First-principles data

According to PBE+D3(BJ), Al3BN4 (space group Cm, no. 8) (remark: doubtful: the cell and its end members may not have kept one structure) has a ΔH_mix relative to BN (P63mc) and AlN (P63mc) of 228.1 meV per atom.